Relaxed structures from a DFT study of interstitial B in MgZn3Se4 (P-43m)

They can include metastable forms and reference structures, such as a clean host or a free molecule. Learned potentials proposed many of the starting structures, and made any amorphous part.

A periodic cell (BMg6Se24Zn18, charge +3), relaxed in r2SCAN with forces of up to 0.13 eV/Å left:
49
Lattice="-5.7376 -5.7376 5.7376 -5.7376 5.7376 5.7376 -5.7376 0 -11.4751" pbc="T T T"
Se -6.846 -1.047 -10.133
Zn -8.509 0.139 -8.58
Se -9.91 -1.36 -7.227
Se -7.204 1.592 -7.169
Zn -8.573 -2.829 -5.809
Mg -5.819 0.035 -5.727
Mg -11.405 0.051 -5.68
Zn -8.6 2.953 -5.66
B -11.55 -5.281 -5.295
Se -10.088 -4.316 -4.351
Se -7.226 -1.492 -4.249
Se -12.9 -1.412 -4.231
Se -9.952 1.518 -4.232
Zn -3.23 -0.201 -3.269
Zn -11.468 -2.792 -2.813
Zn -14.277 0.016 -2.808
Zn -8.574 0.014 -2.845
Zn -11.296 2.967 -2.84
Se -7.219 -4.278 -1.468
Se -9.96 -1.452 -1.456
Se -12.89 1.583 -1.541
Se -4.25 -1.46 -1.445
Se -7.164 1.47 -1.438
Se -9.956 4.324 -1.351
Se -15.791 -1.305 -1.329
Zn -8.559 -2.841 -0.012
Mg -11.462 0.054 -0.042
Zn -8.598 2.795 0.017
Mg -5.794 -0.019 0.081
Se -10.063 -4.175 1.438
Se -4.19 1.441 1.415
Se -12.896 -1.405 1.487
Se -9.984 1.461 1.5
Se -7.169 -1.55 1.577
Se -7.152 4.237 1.571
Zn -8.593 -0.018 2.85
Zn -11.525 2.805 2.827
Zn -11.481 -2.807 2.941
Zn -14.335 -0.059 2.894
Zn -5.403 2.846 2.852
Zn -5.612 -2.828 2.981
Se -9.922 -1.474 4.32
Se -7.117 1.549 4.259
Mg -7.059 4.433 4.408
Se -6.852 -4.374 4.67
Zn -8.932 2.476 5.535
Mg -11.495 -0.026 5.726
Zn -8.534 -2.811 5.824
Se -10.044 1.409 7.286

A periodic cell (BMg6Se24Zn18, charge +1), relaxed in r2SCAN:
49
Lattice="-5.7376 -5.7376 5.7376 -5.7376 5.7376 5.7376 -5.7376 0 -11.4751" pbc="T T T"
Se -7.241 -1.42 -9.931
Se -10.091 -1.562 -7.083
Se -7.588 1.333 -7.06
Mg -5.68 0.098 -5.872
Zn -8.405 -2.788 -5.8
Zn -8.837 2.89 -5.65
Mg -11.496 -5.585 -5.547
Se -7.03 -1.427 -4.343
Se -10.106 1.412 -4.187
Se -9.678 -4.176 -4.128
Zn -8.398 0.091 -3.023
B -10.491 -2.862 -2.872
Zn -12.449 -2.843 -2.869
Zn -2.852 -0.02 -2.865
Zn -11.507 2.894 -2.836
Se -9.625 -1.597 -1.594
Se -4.253 -1.471 -1.484
Se -12.913 1.406 -1.48
Se -7.156 1.51 -1.509
Se -9.952 4.303 -1.537
Mg -11.369 -0.134 -0.151
Mg -5.757 -0.021 -0.035
Zn -8.593 2.885 -0.035
Zn -8.359 -2.995 0.084
Se -12.906 -1.534 1.335
Se -9.938 -4.282 1.413
Se -9.985 1.414 1.355
Se -7.186 -1.435 1.515
Se -4.38 1.457 1.498
Se -7.208 4.263 1.464
Zn -11.446 -2.897 2.759
Zn -11.369 2.845 2.808
Zn -5.826 -2.873 2.946
Zn -14.07 -0.107 2.929
Zn -3.094 -0.112 2.878
Zn -8.622 0.031 2.867
Zn -5.798 2.89 2.927
Se -10.072 -1.468 4.16
Se -7.261 -4.276 4.342
Se -12.758 1.429 4.269
Se -7.238 1.468 4.309
Se -4.409 4.365 4.383
Zn -8.82 -2.922 5.648
Mg -11.378 -0.051 5.799
Mg -5.843 -0.051 5.811
Zn -8.596 2.913 5.759
Se -7.662 -1.314 7.092
Se -10.082 1.589 7.233
Zn -8.824 0.124 8.69

A periodic cell (BMg6Se24Zn18, charge -1), relaxed in r2SCAN with forces of up to 0.12 eV/Å left:
49
Lattice="-5.7376 -5.7376 5.7376 -5.7376 5.7376 5.7376 -5.7376 0 -11.4751" pbc="T T T"
Se -7.122 1.506 -7.25
Zn -8.945 -2.518 -5.818
Mg -5.765 0.029 -5.686
Zn -8.552 2.819 -5.742
B -10.067 -3.456 -4.421
Se -10.002 1.473 -4.263
Se -7.247 -1.397 -4.224
Zn -11.348 -2.832 -2.996
Zn -5.833 -2.869 -2.865
Zn -11.509 2.833 -2.882
Zn -8.659 -0.006 -2.784
Zn -2.797 -0.033 -2.794
Zn -14.362 0.085 -2.842
Zn -5.61 2.676 -2.749
Se -4.288 -1.491 -1.467
Se -13.06 1.639 -1.473
Se -7.282 -4.296 -1.435
Se -10.122 -1.359 -1.36
Se -7.228 1.432 -1.367
Se -10.092 4.114 -1.286
Zn -8.703 -2.831 -0.018
Mg -5.73 -0.041 0.03
Mg -11.756 0.06 0.064
Zn -8.643 2.774 0.147
Se -15.035 0.505 1.158
Se -4.232 1.519 1.349
Se -9.915 -4.347 1.511
Se -7.275 -1.463 1.452
Se -10.12 1.416 1.534
Se -7.197 4.24 1.499
Se -12.773 -1.742 1.579
Zn -2.754 0.152 2.734
Zn -5.748 -2.797 2.83
Zn -5.702 2.811 2.826
Zn -8.653 -0.009 2.885
Zn -14.22 -0.442 3.167
Se -4.333 -1.175 3.993
Se -7.23 1.481 4.241
Se -4.233 4.176 4.184
Se -7.123 -4.228 4.31
Se -10.011 -1.468 4.304
Mg -5.745 0.024 5.728
Zn -8.613 2.865 5.727
Mg -5.685 5.641 5.674
Zn -8.534 -2.765 5.75
Mg -11.505 0.012 5.756
Se -7.249 -1.342 7.23
Se -10.052 1.508 7.197
Se -7.189 4.279 7.159

A periodic cell (BMg6Se24Zn18, charge -3), relaxed in r2SCAN with forces of up to 0.10 eV/Å left:
49
Lattice="-5.7376 -5.7376 5.7376 -5.7376 5.7376 5.7376 -5.7376 0 -11.4751" pbc="T T T"
Zn -7.208 0.776 -9.252
Se -10.036 4.245 -7.161
Se -7.297 1.523 -6.853
Zn -8.382 -2.454 -6.165
Mg -11.253 -0.515 -5.753
Mg -11.441 -5.733 -5.677
Mg -5.727 -0.017 -5.683
Zn -8.739 2.896 -5.545
Se -10.446 -3.266 -5.448
Se -7.167 -1.484 -4.203
Se -10.053 1.29 -4.238
Se -12.997 -1.45 -4.141
B -10.858 -4.465 -3.843
Zn -2.92 -0.062 -2.852
Zn -11.504 2.717 -2.906
Zn -5.804 2.895 -2.862
Zn -8.576 -0.013 -2.812
Zn -11.306 -3.015 -2.494
Se -7.371 -4.349 -1.488
Se -12.938 1.395 -1.45
Se -4.263 -1.588 -1.435
Se -7.136 1.415 -1.383
Se -10.106 4.119 -1.391
Se -9.964 -1.372 -1.285
Zn -8.627 2.8 0.037
Zn -8.541 -2.867 0.057
Mg -11.589 -0.041 0.138
Mg -5.577 -0.03 0.115
Se -4.05 1.498 1.449
Se -10.019 -4.26 1.504
Se -7.128 -1.507 1.508
Se -10.032 1.423 1.541
Se -7.206 4.162 1.525
Se -13.121 -1.401 1.64
Zn -15.087 0.117 2.654
Zn -8.545 -0.043 2.861
Zn -5.628 2.719 2.908
Zn -11.552 2.776 2.965
Zn -5.553 -2.844 3.105
Se -4 -1.089 3.76
Se -7.297 -4.32 4.208
Se -10.049 -1.423 4.247
Se -7.087 1.271 4.313
Zn -8.572 -2.771 5.71
Mg -11.599 -0.023 5.731
Zn -8.569 2.646 5.733
Se -7.157 4.026 7.08
Se -10.105 1.402 7.219
Zn -8.671 -0.023 8.613

A periodic cell (BMg6Se24Zn18, charge -2, atomic moments summing to 0.5 μB), relaxed in r2SCAN:
49
Lattice="-5.7376 -5.7376 5.7376 -5.7376 5.7376 5.7376 -5.7376 0 -11.4751" pbc="T T T"
Se -7.277 1.501 -7.182
Zn -8.714 -2.785 -5.796
Mg -5.791 -0.012 -5.78
Zn -8.458 3.17 -5.679
Se -10.346 -3.932 -4.369
Se -7.299 -1.424 -4.304
Se -10.023 1.503 -4.32
Se -12.946 -1.309 -4.188
Zn -2.766 -0.089 -2.961
Zn -5.806 -2.862 -2.934
Zn -8.715 0.015 -2.881
Zn -11.496 2.847 -2.883
Zn -11.603 -2.696 -2.709
Zn -5.329 2.528 -2.61
Se -7.428 -4.117 -1.601
Se -4.263 -1.467 -1.557
Se -7.207 1.376 -1.451
Se -13.083 1.528 -1.524
Se -10.079 4.314 -1.537
Se -10.14 -1.322 -1.353
Zn -8.674 2.899 -0.102
Zn -8.664 -2.772 -0.032
Mg -17.128 -0.054 -0.008
Mg -5.718 -0.057 -0.018
Mg -11.839 -0.032 0.137
B -13.589 -1.101 1.283
Se -7.161 4.264 1.27
Se -9.91 -4.39 1.393
Se -4.223 1.442 1.409
Se -10.061 1.518 1.38
Se -7.234 -1.452 1.455
Zn -14.648 0.165 2.424
Se -12.027 -1.198 2.502
Zn -5.747 2.89 2.725
Zn -5.757 -2.922 2.761
Zn -8.691 0.006 2.819
Zn -2.849 0.007 2.845
Se -4.332 4.259 4.123
Se -7.134 -4.359 4.217
Se -4.353 -1.423 4.156
Se -7.221 1.513 4.165
Se -9.627 -1.589 4.459
Mg -11.633 -0.141 5.171
Mg -5.761 0.064 5.693
Zn -8.639 2.857 5.678
Zn -8.31 -2.958 5.889
Se -10.181 1.428 6.954
Se -7.229 4.258 7.155
Zn -8.802 0.111 8.51

A periodic cell (BMg6Se24Zn18, atomic moments summing to 0.6 μB), relaxed in r2SCAN:
49
Lattice="-5.7376 -5.7376 5.7376 -5.7376 5.7376 5.7376 -5.7376 0 -11.4751" pbc="T T T"
Zn -8.554 0.085 -8.653
Se -7.124 1.523 -7.283
Zn -8.567 2.82 -5.765
Zn -8.732 -2.613 -5.721
Mg -5.745 0.042 -5.749
B -10.13 -3.441 -4.301
Se -9.99 1.471 -4.265
Se -7.19 -1.401 -4.226
Zn -11.452 -2.659 -2.969
Zn -5.748 -2.873 -2.869
Zn -11.484 2.827 -2.869
Zn -8.614 0.023 -2.809
Zn -2.83 -0.015 -2.831
Zn -14.407 0.083 -2.803
Zn -5.627 2.741 -2.797
Se -7.243 -4.272 -1.466
Se -4.27 -1.48 -1.467
Se -10.039 -1.374 -1.392
Se -7.2 1.464 -1.407
Se -13.012 1.578 -1.429
Se -10.042 4.171 -1.365
Zn -8.661 -2.847 0.002
Mg -11.587 0.047 0.039
Mg -5.743 -0.038 0.007
Zn -8.614 2.816 0.092
Se -15.265 0.542 1.131
Se -4.256 1.457 1.402
Se -9.948 -4.325 1.479
Se -12.798 -1.661 1.513
Se -7.246 -1.467 1.462
Se -10.046 1.438 1.512
Se -7.2 4.261 1.486
Zn -5.742 2.79 2.807
Zn -5.754 -2.812 2.854
Zn -8.621 -0.016 2.888
Zn -14.116 -0.373 3.131
Se -4.308 -1.321 4.166
Se -4.272 4.155 4.183
Se -7.182 -4.222 4.299
Se -10.012 -1.463 4.293
Se -7.234 1.478 4.26
Mg -5.869 5.53 5.585
Mg -5.763 0.037 5.747
Zn -8.637 2.848 5.745
Zn -8.601 -2.811 5.768
Mg -11.491 0.011 5.753
Se -7.315 -1.319 7.213
Se -10.064 1.499 7.223
Se -7.24 4.228 7.221

A periodic cell (BMg6Se24Zn18, charge +2, atomic moments summing to 0.7 μB), relaxed in r2SCAN with forces of up to 0.15 eV/Å left:
49
Lattice="-5.7376 -5.7376 5.7376 -5.7376 5.7376 5.7376 -5.7376 0 -11.4751" pbc="T T T"
Mg -5.814 0.075 -11.374
Se -7.241 -1.453 -9.954
Se -7.496 1.327 -7.045
Zn -8.418 -2.73 -5.833
Mg -5.635 0.05 -5.798
Zn -8.795 2.918 -5.647
Se -7.058 -1.445 -4.318
Se -10.084 1.438 -4.205
Se -9.787 -4.167 -4.145
Zn -8.4 0.115 -3.047
B -10.44 -2.867 -2.876
Zn -12.508 -2.85 -2.854
Zn -2.852 -0.02 -2.86
Zn -11.506 2.895 -2.842
Se -9.754 -1.591 -1.6
Se -4.25 -1.474 -1.483
Se -12.939 1.433 -1.475
Se -7.176 1.48 -1.486
Se -9.965 4.277 -1.512
Mg -11.445 -0.061 -0.074
Mg -5.724 -0.013 -0.025
Zn -8.592 2.869 -0.015
Zn -8.374 -3.018 0.106
Se -12.917 -1.517 1.384
Se -9.981 1.412 1.383
Se -9.953 -4.261 1.452
Se -7.191 -1.435 1.481
Se -4.341 1.474 1.511
Se -7.22 4.265 1.461
Zn -11.46 -2.892 2.822
Zn -11.361 2.842 2.824
Zn -5.821 -2.876 2.906
Zn -3.05 -0.113 2.853
Zn -8.615 0.004 2.868
Zn -5.801 2.896 2.909
Zn -14.104 -0.13 2.982
Se -10.062 -1.461 4.197
Se -7.252 -4.261 4.317
Se -4.343 -1.541 4.343
Se -12.802 1.444 4.26
Se -7.239 1.47 4.284
Se -4.36 4.345 4.346
Zn -8.792 -2.925 5.653
Mg -5.779 0.008 5.745
Zn -8.614 2.88 5.744
Mg -11.418 -0.043 5.788
Se -7.532 -1.316 7.08
Se -10.077 1.555 7.222
Zn -8.787 0.115 8.665

A periodic cell (BMg6Se24Zn18, charge +3), relaxed in r2SCAN:
49
Lattice="-5.7376 -5.7376 5.7376 -5.7376 5.7376 5.7376 -5.7376 0 -11.4751" pbc="T T T"
Se -6.927 -1.184 -10.21
Zn -8.52 0.066 -8.593
Se -9.957 -1.423 -7.249
Se -7.268 1.565 -7.171
Zn -8.632 -2.88 -5.787
Mg -11.439 0.002 -5.705
Mg -5.836 0.002 -5.731
B -11.381 -5.635 -5.638
Zn -8.634 2.923 -5.612
Se -10.184 -4.42 -4.455
Se -7.25 -1.523 -4.259
Se -12.967 -1.426 -4.216
Se -9.993 1.466 -4.247
Zn -3.085 0.07 -3.068
Zn -11.518 -2.897 -2.893
Zn -11.354 2.929 -2.89
Zn -8.591 -0.017 -2.85
Zn -14.313 0.069 -2.798
Zn -5.784 2.904 -2.829
Se -7.235 -4.29 -1.504
Se -10.006 -1.518 -1.53
Se -4.239 -1.468 -1.473
Se -12.905 1.567 -1.525
Se -7.201 1.465 -1.444
Se -10.007 4.321 -1.425
Se -15.935 -1.186 -1.195
Mg -11.456 0.004 -0.082
Zn -8.582 -2.844 -0.049
Mg -5.788 -0.026 0.041
Zn -8.65 2.827 -0.022
Se -10.084 -4.174 1.41
Se -4.2 1.431 1.429
Se -7.193 -1.544 1.535
Se -12.922 -1.408 1.468
Se -9.993 1.437 1.457
Se -7.203 4.284 1.526
Zn -5.643 2.739 2.731
Zn -14.386 -0.032 2.837
Zn -8.639 -0.043 2.836
Zn -11.512 2.785 2.801
Zn -5.684 -2.87 2.942
Se -9.945 -1.524 4.29
Se -7.19 1.524 4.277
Mg -7.203 4.321 4.286
Se -6.942 -4.455 4.548
Mg -11.472 -0.021 5.671
Zn -8.533 -2.847 5.794
Zn -8.781 2.7 5.786
Se -10.057 1.415 7.266

A periodic cell (BMg6Se24Zn18, charge +3), relaxed in r2SCAN:
49
Lattice="-5.7376 -5.7376 5.7376 -5.7376 5.7376 5.7376 -5.7376 0 -11.4751" pbc="T T T"
Se -7.201 1.472 -7.246
Se -9.987 4.256 -7.196
Zn -8.595 2.832 -5.789
Mg -5.819 0.097 -5.667
Zn -8.717 -2.661 -5.62
Se -10.027 -4.238 -4.307
Se -12.863 -1.494 -4.336
Se -10.009 1.478 -4.314
Se -7.306 -1.311 -4.188
Zn -11.502 2.94 -3.186
Zn -2.852 0.03 -2.879
Zn -5.674 2.827 -2.852
Zn -11.473 -2.868 -2.848
Zn -5.863 -2.65 -2.781
Zn -8.696 0.111 -2.782
Se -7.177 -4.223 -1.464
Se -10.004 -1.476 -1.475
Se -4.227 -1.449 -1.501
Se -7.152 1.456 -1.456
Se -10.176 4.036 -1.286
Se -12.676 1.731 -1.236
B -11.088 2.54 -0.364
Zn -8.633 -2.864 -0.007
Mg -5.66 0.007 0.003
Zn -8.251 2.922 0.048
Mg -11.511 -0.234 0.052
Se -10.208 1.729 1.219
Se -7.137 -1.519 1.399
Se -1.512 -1.4 1.37
Se -9.981 -4.261 1.456
Se -4.231 1.491 1.456
Se -7.096 4.369 1.504
Se -13.007 -1.551 1.552
Zn -14.04 0.337 2.556
Zn -2.87 0.015 2.848
Zn -5.683 2.859 2.832
Zn -5.701 -2.898 2.865
Zn -8.278 -0.354 3.111
Se -7.192 -4.247 4.224
Se -4.26 -1.447 4.223
Se -7.216 1.493 4.185
Se -10.003 -1.482 4.278
Mg -5.735 -5.701 5.666
Zn -8.567 -2.91 5.717
Mg -5.727 0.045 5.667
Mg -11.403 0.072 5.715
Zn -8.597 2.859 5.679
Se -9.923 1.494 7.218
Zn -8.854 -0.354 8.266

A periodic cell (BMg6Se24Zn18, charge +2, atomic moments summing to 0.5 μB), relaxed in r2SCAN with forces of up to 0.11 eV/Å left:
49
Lattice="-5.7376 -5.7376 5.7376 -5.7376 5.7376 5.7376 -5.7376 0 -11.4751" pbc="T T T"
Se -10.042 -1.545 -7.127
Se -7.002 1.721 -6.984
Zn -8.574 -2.941 -5.719
Mg -5.745 -0.166 -5.706
Zn -8.889 2.905 -5.749
B -6.335 2.29 -5.14
Se -10.016 -4.294 -4.261
Se -10.046 1.45 -4.265
Se -12.936 4.241 -4.261
Se -12.934 -1.481 -4.245
Se -7.206 -1.545 -4.249
Zn -8.484 0.091 -2.963
Zn -11.349 -2.74 -2.887
Zn -14.325 -0.01 -2.873
Zn -11.513 2.814 -2.853
Zn -2.68 -0.323 -2.615
Zn -5.686 2.913 -2.569
Se -9.885 -1.347 -1.557
Se -12.945 1.43 -1.456
Se -10.001 4.19 -1.474
Se -7.197 -4.298 -1.445
Se -4.334 -1.528 -1.418
Se -7.182 1.464 -1.41
Zn -8.557 -2.745 -0.088
Mg -11.406 -0.008 -0.055
Mg -0.054 0.037 0.011
Zn -8.627 2.811 0.039
Mg -5.723 0.013 0.065
Se -10.224 -4.013 1.278
Se -12.808 -1.658 1.35
Se -7.191 -1.477 1.496
Se -10.003 1.423 1.491
Se -4.229 1.469 1.539
Se -7.207 4.227 1.453
Zn -3.117 -0.303 2.707
Zn -5.751 -2.904 2.871
Zn -8.579 -0.01 2.877
Zn -11.473 2.795 2.857
Zn -5.753 2.841 2.898
Zn -14.533 0.134 3.07
Se -7.276 -4.276 4.242
Se -7.218 1.474 4.281
Se -9.941 -1.418 4.374
Mg -5.778 -0.005 5.743
Zn -8.578 -2.88 5.796
Mg -11.47 0.019 5.798
Zn -8.628 2.818 5.764
Se -10.003 1.462 7.252
Se -10.078 -1.405 9.974

A periodic cell (BMg6Se24Zn18, atomic moments summing to 0.7 μB), relaxed in r2SCAN:
49
Lattice="-5.7376 -5.7376 5.7376 -5.7376 5.7376 5.7376 -5.7376 0 -11.4751" pbc="T T T"
Se -7.229 1.442 -7.175
Se -9.948 -1.445 -7.147
Se -10.053 4.271 -7.085
Zn -8.599 -2.888 -5.659
Mg -11.487 -0.046 -5.694
Mg -5.806 -0.044 -5.676
Zn -8.645 2.817 -5.704
Se -10.076 -4.298 -4.259
Se -7.166 -1.559 -4.157
Se -12.975 -1.478 -4.209
Se -10.041 1.436 -4.239
Zn -2.658 0.345 -3.101
Zn -8.606 -0.033 -2.882
Zn -11.566 2.835 -2.884
Zn -5.775 2.888 -2.852
Zn -11.506 -2.907 -2.841
Zn -14.369 -0.069 -2.756
Se -10.04 -1.46 -1.5
Se -7.304 1.538 -1.474
Se -10.134 4.239 -1.461
B -4.396 -2.307 -1.389
Se -12.983 1.449 -1.427
Se -4.066 -0.467 -1.242
Zn -8.632 -2.855 -0.096
Mg -11.525 -0.051 -0.003
Mg -0.122 -0.021 0.048
Zn -8.731 2.882 0.001
Mg -5.974 0.297 0.246
Se -10.064 -4.174 1.391
Se -7.192 -1.534 1.441
Se -10.012 1.361 1.437
Se -13 -1.491 1.477
Se -7.284 4.248 1.512
Se -4.288 1.59 1.611
Zn -5.618 -2.796 2.885
Zn -14.469 -0.085 2.856
Zn -8.606 -0.081 2.85
Zn -2.863 -0.017 2.86
Zn -11.458 2.628 3
Zn -5.785 2.933 2.998
Se -7.113 -4.112 4.28
Se -10.033 -1.48 4.282
Se -13.081 1.312 4.292
Se -7.199 1.373 4.265
Zn -8.764 2.605 5.715
Zn -8.635 -2.842 5.773
Mg -11.527 -0.049 5.762
Se -7.329 4.162 7.171
Se -10.067 1.324 7.327

A periodic cell (BMg6Se24Zn18, charge -1), relaxed in r2SCAN with forces of up to 0.12 eV/Å left:
49
Lattice="-5.7376 -5.7376 5.7376 -5.7376 5.7376 5.7376 -5.7376 0 -11.4751" pbc="T T T"
Zn -8.534 0.1 -8.676
Se -7.203 1.478 -7.186
Zn -8.459 -2.683 -6.123
Mg -11.458 -0.013 -5.74
Mg -5.787 -0.039 -5.735
Zn -8.532 2.904 -5.726
Se -12.887 -1.514 -4.29
Se -7.275 -1.522 -4.273
Se -9.931 1.441 -4.336
Se -12.856 4.337 -4.328
B -10.011 -4.364 -3.507
Zn -11.307 2.915 -3.002
Zn -11.315 -2.968 -2.905
Zn -14.276 -0.037 -2.913
Zn -2.89 -0.013 -2.939
Zn -5.773 2.848 -2.897
Zn -8.657 -0.044 -2.831
Se -12.76 1.506 -1.71
Se -4.249 -1.496 -1.517
Se -7.19 1.399 -1.467
Se -10.07 -1.397 -1.371
Se -7.144 -4.239 -1.321
Se -10.036 4.071 -1.262
Zn -8.642 -2.827 0.007
Mg -5.725 -0.069 -0.038
Mg -11.653 0.017 0.067
Zn -8.587 2.692 0.086
Se -15.136 1.027 0.422
Se -4.234 1.435 1.343
Se -10.039 -4.286 1.44
Se -7.215 -1.451 1.479
Se -10.05 1.383 1.54
Se -7.203 4.21 1.461
Se -13.024 -1.461 1.622
Zn -5.697 -2.86 2.799
Zn -5.71 2.755 2.778
Zn -8.623 -0.043 2.92
Zn -11.519 2.822 2.874
Zn -14.601 0.071 3.262
Se -4.275 -1.345 4.111
Se -4.236 4.125 4.112
Se -7.226 -4.237 4.153
Se -10.023 -1.507 4.279
Se -7.194 1.451 4.264
Mg -5.776 5.66 5.454
Zn -8.561 -2.845 5.705
Zn -8.557 2.899 5.722
Mg -11.436 -0.027 5.785
Se -9.938 1.474 7.192

A periodic cell (BMg6Se24Zn18, charge -1), relaxed in r2SCAN:
49
Lattice="-5.7376 -5.7376 5.7376 -5.7376 5.7376 5.7376 -5.7376 0 -11.4751" pbc="T T T"
Se -7.119 1.439 -7.354
Zn -8.63 -2.522 -5.867
Zn -8.632 2.662 -5.87
Mg -5.572 0.134 -5.777
Mg -11.286 -5.578 -5.567
Se -7.241 -1.151 -4.365
Se -10.059 1.455 -4.267
Se -12.843 4.303 -4.294
Se -9.871 -3.843 -4.197
Zn -11.466 -2.606 -2.755
Zn -8.679 0.056 -2.753
Zn -11.515 2.819 -2.833
Zn -2.739 -0.053 -2.701
Zn -5.574 2.63 -2.718
Se -4.269 -1.459 -1.509
Se -7.442 -4.025 -1.366
Se -15.71 -1.418 -1.393
Se -13.07 1.562 -1.443
Se -10.007 4.127 -1.404
Se -10.195 -1.175 -1.274
Se -7.189 1.432 -1.346
Mg -5.655 -0.058 0.024
Zn -8.784 -2.63 0.093
Zn -8.577 2.836 0.126
Mg -12.002 0.229 0.507
Se -12.692 -2.088 1.304
Se -4.261 1.548 1.45
Se -7.229 -1.383 1.533
Se -7.132 4.313 1.48
Se -9.817 -4.325 1.566
Se -9.991 1.491 1.551
Zn -12.162 2.454 2.166
B -13.784 1.144 2.311
Zn -14.162 -0.779 2.694
Zn -2.809 0.051 2.719
Zn -5.769 -2.834 2.846
Zn -8.615 0.05 2.947
Zn -5.703 2.927 2.897
Se -4.326 -1.291 4.112
Se -10.054 -1.414 4.308
Se -7.201 1.552 4.287
Se -7.097 -4.209 4.384
Zn -8.599 -2.793 5.749
Mg -5.78 0.038 5.719
Mg -11.598 0.149 5.652
Zn -8.62 3.006 5.699
Se -7.259 -1.361 7.228
Se -10.048 1.545 7.152
Zn -8.691 0.095 8.604

A periodic cell (BMg6Se24Zn18, charge +2, atomic moments summing to 0.5 μB), relaxed in r2SCAN:
49
Lattice="-5.7376 -5.7376 5.7376 -5.7376 5.7376 5.7376 -5.7376 0 -11.4751" pbc="T T T"
Se -7.196 1.46 -7.229
Zn -8.583 2.833 -5.772
Zn -8.658 -2.715 -5.653
Mg -5.791 0.028 -5.681
Se -10.019 -4.252 -4.289
Se -12.866 -1.485 -4.316
Se -10.015 1.488 -4.312
Se -7.308 -1.326 -4.187
Zn -11.496 2.941 -3.142
Zn -5.698 2.842 -2.869
Zn -11.468 -2.884 -2.846
Zn -5.843 -2.712 -2.837
Zn -2.887 0.027 -2.85
Zn -8.7 0.102 -2.781
Se -7.182 -4.254 -1.459
Se -9.989 -1.507 -1.479
Se -4.264 -1.453 -1.475
Se -7.164 1.479 -1.46
Se -15.717 -1.466 -1.444
Se -12.73 1.739 -1.271
Se -10.14 4.087 -1.324
B -10.886 2.312 -0.581
Zn -8.626 -2.89 -0.005
Mg -11.451 -0.143 -0.019
Mg -5.682 0.033 0.005
Zn -8.319 2.935 0.032
Se -10.2 1.737 1.262
Se -7.152 -1.506 1.4
Se -1.513 -1.392 1.388
Se -9.993 -4.265 1.464
Se -12.948 -1.518 1.482
Se -4.244 1.507 1.473
Se -7.129 4.373 1.512
Zn -14.107 0.224 2.629
Zn -5.697 2.897 2.843
Zn -5.718 -2.878 2.875
Zn -2.887 0.016 2.872
Zn -8.348 -0.275 3.04
Se -7.207 -4.238 4.241
Se -4.283 -1.445 4.246
Se -7.226 1.508 4.189
Se -10.009 -1.462 4.268
Mg -5.736 -5.692 5.685
Zn -8.586 -2.877 5.728
Mg -11.407 0.068 5.743
Mg -5.741 0.053 5.675
Zn -8.601 2.886 5.691
Se -9.921 1.502 7.237
Zn -8.766 -0.27 8.365

A periodic cell (BMg6Se24Zn18, charge +2, atomic moments summing to 0.5 μB), relaxed in r2SCAN with forces of up to 0.10 eV/Å left:
49
Lattice="-5.7376 -5.7376 5.7376 -5.7376 5.7376 5.7376 -5.7376 0 -11.4751" pbc="T T T"
Se -10.047 -1.523 -7.137
Se -6.975 1.701 -6.992
Zn -8.867 2.925 -5.776
Zn -8.57 -2.916 -5.747
Mg -5.745 -0.188 -5.712
B -6.279 2.246 -5.146
Se -10.034 -4.263 -4.297
Se -12.942 -1.462 -4.256
Se -7.225 -1.532 -4.256
Se -10.038 1.471 -4.285
Zn -8.502 0.099 -2.962
Zn -11.363 -2.722 -2.899
Zn -11.519 2.827 -2.88
Zn -2.78 -0.198 -2.694
Zn -5.681 2.898 -2.591
Se -9.885 -1.349 -1.553
Se -7.183 -4.268 -1.455
Se -12.939 1.443 -1.466
Se -9.992 4.201 -1.501
Se -4.338 -1.485 -1.43
Se -7.19 1.473 -1.417
Zn -8.525 -2.723 -0.082
Mg -11.404 0.001 -0.057
Mg -0.071 0.04 -0.012
Zn -8.617 2.837 0.035
Mg -5.725 0.039 0.066
Se -10.15 -4.059 1.281
Se -12.75 -1.723 1.314
Se -7.185 -1.446 1.499
Se -10.012 1.452 1.482
Se -4.242 1.502 1.546
Se -7.238 4.271 1.457
Zn -3.128 -0.28 2.701
Zn -11.471 2.844 2.845
Zn -5.751 -2.883 2.862
Zn -8.586 0.015 2.867
Zn -5.779 2.893 2.896
Zn -14.616 0.256 3.129
Se -7.277 -4.25 4.23
Se -7.222 1.494 4.269
Se -9.949 -1.41 4.353
Mg -5.783 0.015 5.733
Zn -8.624 2.854 5.735
Zn -8.585 -2.871 5.781
Mg -11.473 0.021 5.79
Se -10.002 1.492 7.227
Se -7.209 4.264 7.206
Zn -8.589 0.019 8.582
Se -10.068 -1.381 9.964

A periodic cell (BMg6Se24Zn18, charge +2, atomic moments summing to 0.5 μB), relaxed in r2SCAN:
49
Lattice="-5.7376 -5.7376 5.7376 -5.7376 5.7376 5.7376 -5.7376 0 -11.4751" pbc="T T T"
Zn -8.502 0.076 -8.694
Se -9.881 -1.346 -7.309
Se -7.202 1.474 -7.154
Zn -8.544 -2.74 -5.826
Mg -11.405 -0.029 -5.788
Mg -5.732 0.028 -5.678
Zn -8.64 2.822 -5.696
Mg -11.446 5.604 -5.738
B -11.763 -3.018 -5.432
Se -10.242 -3.991 -4.431
Se -12.867 -1.581 -4.331
Se -12.924 4.236 -4.275
Se -7.199 -1.461 -4.243
Se -10.015 1.43 -4.246
Zn -3.105 -0.283 -3.025
Zn -8.588 0.001 -2.858
Zn -11.479 2.829 -2.889
Zn -5.759 2.865 -2.844
Zn -14.486 0.112 -2.715
Zn -11.487 -2.775 -2.576
Se -7.273 -4.253 -1.495
Se -12.936 1.461 -1.455
Se -7.219 1.491 -1.463
Se -4.3 -1.524 -1.387
Se -9.962 -1.408 -1.372
Se -10.075 4.229 -1.421
Zn -8.594 -2.871 0.047
Mg -5.774 0.016 0.002
Zn -8.615 2.85 0.02
Mg -11.476 0.04 0.062
Se -9.974 -4.258 1.539
Se -12.961 -1.489 1.452
Se -7.196 -1.469 1.484
Se -9.998 1.489 1.505
Se -4.293 1.469 1.47
Se -7.184 4.262 1.477
Zn -5.611 -2.741 2.822
Zn -8.585 0.009 2.858
Zn -5.773 2.82 2.885
Zn -11.483 2.862 2.868
Zn -14.176 -0.281 3.111
Se -10.071 -1.39 4.233
Se -4.254 4.205 4.247
Se -7.196 1.43 4.285
Se -7.011 -3.996 4.52
Zn -8.878 -2.797 5.734
Mg -11.522 0.056 5.738
Zn -8.558 2.822 5.745
Se -10 1.459 7.203
